Relaxed structures from a DFT study of B on Ge's site next to Sb on Ge's site in Ge (Fd-3m)

They can include metastable forms and reference structures, such as a clean host or a free molecule. Learned potentials proposed many of the starting structures, and made any amorphous part.

A periodic cell (BGe254Sb), relaxed in HSE06:
256
Lattice="-11.372 11.372 11.372 11.372 -11.372 11.372 11.372 11.372 -11.372" pbc="T T T"
Ge 9.92 12.802 -9.921
Ge 8.525 8.542 -8.526
Ge 8.485 14.214 -8.486
Ge 7.109 7.11 -7.109
Ge 12.781 7.123 -7.106
Ge 9.915 9.989 -7.101
Ge 6.961 12.978 -6.961
B 5.757 14.286 -5.757
Ge 8.529 5.687 -5.686
Ge 14.207 5.695 -5.686
Ge 5.686 8.53 -5.686
Ge 11.351 8.553 -5.687
Ge 8.477 11.445 -5.705
Sb 4.415 12.945 -4.416
Ge 6.961 15.49 -4.449
Ge 7.112 4.263 -4.263
Ge 12.796 4.264 -4.264
Ge 4.268 7.103 -4.269
Ge 9.958 7.103 -4.265
Ge 7.142 9.94 -4.285
Ge 9.943 12.793 -4.264
Ge 4.263 18.473 -4.264
Ge 8.477 14.235 -2.916
Ge 5.705 17.006 -2.916
Ge 2.837 2.841 -2.837
Ge 8.537 2.843 -2.836
Ge 14.217 2.843 -2.841
Ge 5.689 5.683 -2.842
Ge 11.379 5.684 -2.84
Ge 2.846 8.522 -2.847
Ge 8.542 8.521 -2.842
Ge 5.766 11.33 -2.8
Ge 2.8 14.296 -2.8
Ge 1.41 1.423 -1.411
Ge 12.794 1.421 -1.421
Ge 18.477 1.425 -1.417
Ge 4.264 4.264 -1.422
Ge 9.965 4.263 -1.409
Ge 15.64 4.262 -1.417
Ge 1.42 7.107 -1.421
Ge 7.112 7.106 -1.423
Ge 12.799 7.104 -1.416
Ge 4.253 9.952 -1.423
Ge 9.958 9.95 -1.421
Ge 1.422 12.783 -1.423
Ge 7.142 12.814 -1.411
Ge 4.285 15.672 -1.411
Ge 1.421 18.487 -1.421
Ge 2.841 0 0.001
Ge 14.218 0.003 0
Ge 19.897 0.007 0.008
Ge -0.018 2.842 0.018
Ge 5.686 2.842 0
Ge 11.396 2.845 0.021
Ge 17.06 2.846 0.01
Ge 2.843 5.685 0
Ge 8.534 5.685 0.003
Ge 14.221 5.683 0.008
Ge 0 8.529 0
Ge 5.692 8.532 -0.003
Ge 11.376 8.527 0.002
Ge 2.847 11.376 0.007
Ge 8.542 11.371 0.008
Ge 0.003 14.221 -0.003
Ge 5.686 14.215 -0.001
Ge 2.841 17.071 0.008
Ge -0.002 19.906 0.002
Ge 1.415 -1.416 1.425
Ge 4.263 1.422 1.421
Ge 9.946 1.422 1.413
Ge 15.635 1.421 1.428
Ge 1.419 4.265 1.422
Ge 7.108 4.265 1.421
Ge -1.422 7.108 1.421
Ge 4.263 7.11 1.419
Ge 9.958 7.104 1.425
Ge 1.42 9.95 1.422
Ge 7.112 9.952 1.423
Ge -1.419 12.793 1.419
Ge 4.268 12.798 1.426
Ge 1.422 15.641 1.423
Ge -1.425 18.488 1.425
Ge 18.473 -1.383 1.456
Ge 12.831 4.258 1.457
Ge 15.645 7.078 1.452
Ge 2.839 -2.836 2.845
Ge -0.009 0.007 2.846
Ge 5.686 -0.007 2.834
Ge 11.363 -0.001 2.83
Ge 2.841 2.843 2.844
Ge 8.53 2.843 2.842
Ge 0 5.686 2.843
Ge 5.686 5.687 2.842
Ge 11.384 5.683 2.846
Ge -2.844 8.529 2.843
Ge 2.843 8.53 2.844
Ge 8.534 8.526 2.844
Ge 0 11.372 2.844
Ge 5.689 11.372 2.846
Ge -2.842 14.216 2.842
Ge 2.842 14.218 2.846
Ge -0.003 17.064 2.844
Ge 17.077 0.073 2.895
Ge 14.288 2.862 2.895
Ge 17.056 5.643 2.887
Ge 15.656 -1.432 4.229
Ge 12.782 1.442 4.229
Ge 7.107 -4.264 4.264
Ge 4.263 -1.418 4.266
Ge 9.948 -1.42 4.26
Ge 1.417 1.425 4.267
Ge 7.105 1.42 4.259
Ge -1.429 4.27 4.259
Ge 4.263 4.265 4.264
Ge 9.953 4.266 4.263
Ge -4.259 7.1 4.259
Ge 1.419 7.107 4.264
Ge 7.108 7.108 4.264
Ge 12.831 7.073 4.271
Ge -1.423 9.949 4.264
Ge 9.965 9.938 4.266
Ge 4.264 9.951 4.266
Ge -4.264 12.793 4.264
Ge 1.421 12.794 4.266
Ge 7.112 12.792 4.266
Ge -1.421 15.637 4.264
Ge 4.262 15.642 4.266
Ge 15.821 4.118 4.411
Ge 14.172 -0.043 5.605
Ge 8.53 -5.685 5.685
Ge 5.685 -2.843 5.685
Ge 11.375 -2.84 5.68
Ge 2.841 0.003 5.686
Ge 8.526 0 5.683
Ge -0.01 2.846 5.683
Ge 5.685 2.842 5.687
Ge 11.373 2.843 5.686
Ge -2.887 5.642 5.687
Ge 14.288 5.634 5.667
Ge 2.841 5.685 5.687
Ge 8.53 5.687 5.686
Ge -5.684 8.519 5.683
Ge -0.018 8.511 5.687
Ge 5.686 8.529 5.687
Ge 11.396 8.509 5.685
Ge -2.844 11.371 5.687
Ge 2.837 11.366 5.688
Ge 8.537 11.365 5.686
Ge -5.687 14.215 5.687
Ge 0 14.216 5.687
Ge 5.685 14.214 5.687
Ge 7.108 -7.107 7.108
Ge 12.793 -7.108 7.107
Ge 4.264 -4.264 7.109
Ge 9.953 -4.262 7.108
Ge 1.42 -1.42 7.109
Ge 7.106 -1.421 7.107
Ge 12.794 -1.42 7.118
Ge 4.264 1.419 7.11
Ge 9.945 1.426 7.103
Ge 1.417 4.262 7.104
Ge 7.105 4.27 7.109
Ge 12.782 4.3 7.087
Ge -1.452 7.077 7.099
Ge 4.263 7.108 7.108
Ge 9.946 7.116 7.107
Ge -4.267 9.946 7.104
Ge 1.41 9.94 7.106
Ge 7.106 9.954 7.108
Ge -7.111 12.793 7.11
Ge -1.421 12.792 7.108
Ge 4.261 12.791 7.108
Ge 8.528 -8.529 8.53
Ge 5.685 -5.687 8.53
Ge 11.372 -5.687 8.529
Ge 2.842 -2.844 8.531
Ge 8.527 -2.843 8.529
Ge -0.001 0.003 8.526
Ge 5.684 -0.006 8.535
Ge 11.364 0.004 8.525
Ge 2.841 2.843 8.526
Ge 8.526 2.846 8.53
Ge -0.009 5.683 8.522
Ge 5.686 5.695 8.536
Ge 11.363 5.7 8.53
Ge -8.526 8.529 8.526
Ge -2.847 8.521 8.522
Ge 2.841 8.528 8.529
Ge 8.526 8.536 8.532
Ge -5.686 11.37 8.526
Ge -0.001 11.37 8.529
Ge 5.686 11.375 8.531
Ge 1.42 1.42 9.949
Ge -1.457 4.258 9.912
Ge 4.263 4.263 9.947
Ge 9.948 4.269 9.949
Ge -4.271 7.073 9.912
Ge 1.415 7.104 9.945
Ge -7.109 9.95 9.949
Ge -1.426 9.945 9.945
Ge -4.266 12.793 9.947
Ge 9.949 -7.107 9.952
Ge 7.107 -4.265 9.952
Ge 4.265 -1.432 9.961
Ge 9.949 -1.422 9.951
Ge 7.106 1.422 9.95
Ge 7.105 7.123 9.963
Ge 4.263 9.952 9.951
Ge 9.946 9.956 9.956
Ge -0.021 2.845 11.348
Ge -5.685 8.509 11.348
Ge 8.529 -5.686 11.372
Ge 5.685 -2.861 11.39
Ge 2.842 -0.002 11.373
Ge 8.527 0 11.372
Ge 5.685 2.844 11.372
Ge -2.847 5.683 11.359
Ge 2.839 5.684 11.365
Ge 8.528 5.692 11.375
Ge -0.002 8.527 11.367
Ge 5.687 8.553 11.392
Ge -2.846 11.369 11.365
Ge 7.113 -7.102 12.801
Ge 1.427 -1.427 12.797
Ge 7.107 -1.423 12.794
Ge -1.414 1.422 12.798
Ge 4.264 1.42 12.793
Ge -4.263 4.266 12.791
Ge 1.409 4.263 12.778
Ge 7.107 4.265 12.793
Ge -7.107 7.116 12.798
Ge -1.425 7.104 12.785
Ge 4.265 7.103 12.785
Ge -4.267 9.938 12.778
Ge 1.421 9.95 12.786
Ge 2.849 -2.851 14.218
Ge 0.007 -0.003 14.217
Ge 5.685 -0.001 14.216
Ge -2.843 2.843 14.214
Ge 2.835 2.843 14.206
Ge -5.687 5.687 14.214
Ge -0.003 5.685 14.209
Ge 5.685 5.687 14.214
Ge -2.844 8.526 14.209
Ge 2.841 8.521 14.202
Ge 4.268 -1.426 15.639
Ge 1.424 1.421 15.638
Ge -1.421 4.265 15.636
Ge 4.262 4.263 15.631
Ge 1.422 7.106 15.632
Ge 2.845 -0.002 17.058
Ge 0 2.842 17.057
Ge 2.842 5.683 17.055
Ge 1.422 -1.422 18.481
Ge -1.421 1.422 18.481
Ge -0.001 0 19.903

A periodic cell (BGe254Sb), relaxed in r2SCAN:
256
Lattice="-11.352 11.352 11.352 11.352 -11.352 11.352 11.352 11.352 -11.352" pbc="T T T"
Ge 9.904 12.779 -9.904
Ge 8.51 8.526 -8.511
Ge 8.473 14.19 -8.473
Ge 7.096 7.097 -7.097
Ge 12.759 7.11 -7.093
Ge 9.898 9.971 -7.089
Ge 6.953 12.954 -6.953
B 5.753 14.267 -5.753
Ge 8.515 5.677 -5.676
Ge 14.183 5.685 -5.676
Ge 5.676 8.515 -5.676
Ge 11.332 8.538 -5.677
Ge 8.463 11.424 -5.695
Sb 4.406 12.921 -4.407
Ge 6.953 15.467 -4.44
Ge 7.1 4.255 -4.255
Ge 12.774 4.256 -4.257
Ge 4.261 7.09 -4.261
Ge 9.942 7.09 -4.258
Ge 7.131 9.921 -4.277
Ge 9.926 12.771 -4.256
Ge 4.256 18.441 -4.256
Ge 8.463 14.209 -2.91
Ge 5.694 16.977 -2.91
Ge 2.832 2.836 -2.832
Ge 8.522 2.839 -2.831
Ge 14.192 2.838 -2.836
Ge 5.679 5.673 -2.838
Ge 11.359 5.674 -2.835
Ge 2.841 8.506 -2.842
Ge 8.528 8.505 -2.837
Ge 5.759 11.305 -2.791
Ge 2.791 14.273 -2.791
Ge 1.408 1.42 -1.409
Ge 12.772 1.418 -1.418
Ge 18.444 1.423 -1.415
Ge 4.257 4.256 -1.419
Ge 9.948 4.255 -1.407
Ge 15.612 4.255 -1.415
Ge 1.418 7.094 -1.418
Ge 7.099 7.093 -1.42
Ge 12.777 7.091 -1.413
Ge 4.246 9.932 -1.418
Ge 9.941 9.933 -1.419
Ge 1.418 12.761 -1.418
Ge 7.131 12.791 -1.407
Ge 4.276 15.645 -1.407
Ge 1.418 18.455 -1.419
Ge 2.836 0 0.001
Ge 14.193 0.003 0
Ge 19.863 0.007 0.008
Ge -0.017 2.837 0.017
Ge 5.676 2.837 0
Ge 11.375 2.84 0.02
Ge 17.03 2.841 0.009
Ge 2.838 5.675 0
Ge 8.519 5.675 0.003
Ge 14.196 5.673 0.008
Ge 0 8.514 0
Ge 5.682 8.516 -0.002
Ge 11.356 8.512 0.002
Ge 2.841 11.356 0.008
Ge 8.528 11.351 0.009
Ge 0.001 14.196 -0.002
Ge 5.676 14.19 -0.001
Ge 2.836 17.042 0.009
Ge -0.002 19.871 0.002
Ge 1.413 -1.413 1.423
Ge 4.256 1.419 1.418
Ge 9.928 1.42 1.41
Ge 15.608 1.419 1.425
Ge 1.417 4.257 1.42
Ge 7.095 4.258 1.418
Ge -1.419 7.095 1.419
Ge 4.256 7.097 1.417
Ge 9.941 7.092 1.422
Ge 15.617 7.067 1.448
Ge 1.418 9.932 1.42
Ge 7.099 9.934 1.421
Ge -1.418 12.77 1.417
Ge 4.261 12.775 1.424
Ge 1.42 15.614 1.421
Ge -1.423 18.455 1.422
Ge 18.441 -1.381 1.453
Ge 12.808 4.251 1.453
Ge 2.835 -2.83 2.841
Ge -0.008 0.007 2.841
Ge 5.676 -0.007 2.829
Ge 11.343 -0.001 2.824
Ge 2.837 2.838 2.839
Ge 8.515 2.838 2.837
Ge 0 5.676 2.838
Ge 5.676 5.677 2.837
Ge 11.364 5.673 2.841
Ge -2.838 8.515 2.838
Ge 2.838 8.515 2.84
Ge 8.519 8.511 2.839
Ge 0 11.353 2.84
Ge 5.679 11.352 2.841
Ge -2.837 14.191 2.837
Ge 2.837 14.193 2.841
Ge -0.003 17.034 2.839
Ge 17.046 0.072 2.889
Ge 14.261 2.857 2.889
Ge 17.027 5.635 2.879
Ge 15.628 -1.431 4.221
Ge 12.759 1.439 4.221
Ge 7.095 -4.256 4.256
Ge 4.256 -1.415 4.258
Ge 9.931 -1.418 4.252
Ge 1.414 1.423 4.259
Ge 7.093 1.417 4.252
Ge -1.426 4.263 4.251
Ge 4.256 4.257 4.257
Ge 9.935 4.259 4.255
Ge -4.251 7.088 4.251
Ge 1.417 7.094 4.257
Ge 7.095 7.096 4.257
Ge 12.808 7.061 4.263
Ge -1.42 9.931 4.257
Ge 4.257 9.933 4.258
Ge 9.948 9.921 4.259
Ge -4.257 12.77 4.257
Ge 1.419 12.771 4.258
Ge 7.1 12.769 4.259
Ge -1.419 15.61 4.257
Ge 4.255 15.614 4.259
Ge 15.791 4.115 4.399
Ge 14.143 -0.047 5.593
Ge 8.514 -5.675 5.675
Ge 5.675 -2.837 5.675
Ge 11.353 -2.836 5.67
Ge 2.836 0.003 5.676
Ge 8.511 0 5.673
Ge -0.01 2.841 5.673
Ge 5.675 2.837 5.677
Ge 11.353 2.838 5.676
Ge -2.879 5.635 5.676
Ge 14.261 5.625 5.657
Ge 2.837 5.676 5.677
Ge 8.515 5.677 5.676
Ge -5.673 8.505 5.673
Ge -0.017 8.497 5.677
Ge 5.676 8.514 5.677
Ge 11.375 8.494 5.675
Ge 2.832 11.347 5.678
Ge 8.522 11.345 5.676
Ge -2.839 11.351 5.677
Ge -5.677 14.19 5.677
Ge 0 14.191 5.677
Ge 5.675 14.189 5.676
Ge 7.095 -7.095 7.096
Ge 12.771 -7.096 7.095
Ge 4.257 -4.256 7.096
Ge 9.934 -4.255 7.096
Ge 1.418 -1.417 7.096
Ge 7.094 -1.419 7.095
Ge 12.77 -1.42 7.106
Ge 4.256 1.416 7.098
Ge 9.928 1.423 7.091
Ge 1.414 4.255 7.092
Ge 7.093 4.262 7.097
Ge 12.759 4.293 7.075
Ge -1.448 7.067 7.087
Ge 4.256 7.096 7.095
Ge 9.928 7.104 7.094
Ge -4.26 9.929 7.092
Ge 1.408 9.923 7.094
Ge 7.093 9.937 7.095
Ge -7.098 12.771 7.098
Ge -1.419 12.77 7.095
Ge 4.254 12.768 7.095
Ge 8.513 -8.514 8.515
Ge 5.675 -5.676 8.515
Ge 11.352 -5.677 8.514
Ge 2.837 -2.839 8.516
Ge 8.512 -2.837 8.514
Ge 0 0.003 8.511
Ge 5.674 -0.005 8.52
Ge 11.344 0.004 8.51
Ge 2.836 2.838 8.511
Ge 8.511 2.841 8.514
Ge -0.008 5.673 8.508
Ge 5.676 5.685 8.521
Ge 11.343 5.691 8.515
Ge -8.511 8.514 8.511
Ge -2.841 8.506 8.508
Ge 2.836 8.513 8.514
Ge 8.511 8.522 8.517
Ge -5.676 11.35 8.511
Ge -0.001 11.35 8.514
Ge 5.676 11.355 8.516
Ge 9.932 -7.095 9.935
Ge 7.095 -4.257 9.935
Ge 4.258 -1.429 9.943
Ge 9.932 -1.42 9.934
Ge 1.418 1.418 9.932
Ge 7.094 1.419 9.933
Ge -1.454 4.251 9.896
Ge 4.256 4.256 9.93
Ge 9.931 4.262 9.932
Ge -4.263 7.061 9.896
Ge 1.413 7.091 9.927
Ge 7.093 7.11 9.945
Ge -7.096 9.933 9.932
Ge -1.423 9.928 9.927
Ge 4.256 9.934 9.934
Ge 9.929 9.939 9.939
Ge -4.259 12.771 9.93
Ge -0.02 2.84 11.328
Ge -2.842 5.673 11.34
Ge 2.835 5.674 11.345
Ge -5.675 8.494 11.328
Ge -0.002 8.512 11.347
Ge -2.841 11.349 11.345
Ge 8.514 -5.676 11.351
Ge 5.675 -2.855 11.369
Ge 2.837 -0.002 11.353
Ge 8.512 0.001 11.352
Ge 5.675 2.839 11.352
Ge 8.513 5.682 11.355
Ge 5.677 8.538 11.372
Ge 7.1 -7.089 12.778
Ge 1.425 -1.424 12.775
Ge 7.095 -1.421 12.772
Ge -1.41 1.42 12.776
Ge 4.257 1.418 12.77
Ge -4.256 4.259 12.769
Ge 1.407 4.255 12.756
Ge 7.095 4.258 12.77
Ge -7.095 7.104 12.776
Ge -1.423 7.092 12.763
Ge 4.257 7.09 12.762
Ge -4.259 9.921 12.756
Ge 1.418 9.933 12.763
Ge 2.844 -2.846 14.193
Ge 0.007 -0.003 14.193
Ge 5.675 -0.001 14.191
Ge -2.837 2.838 14.189
Ge 2.831 2.839 14.181
Ge -5.677 5.677 14.189
Ge -0.003 5.675 14.184
Ge 5.675 5.677 14.189
Ge -2.839 8.511 14.184
Ge 2.836 8.505 14.176
Ge 4.26 -1.423 15.611
Ge 1.422 1.419 15.61
Ge -1.419 4.258 15.608
Ge 4.255 4.255 15.604
Ge 1.42 7.093 15.604
Ge 2.84 -0.001 17.028
Ge 0 2.837 17.027
Ge 2.837 5.673 17.025
Ge 1.42 -1.419 18.448
Ge -1.419 1.419 18.448
Ge -0.001 0 19.868
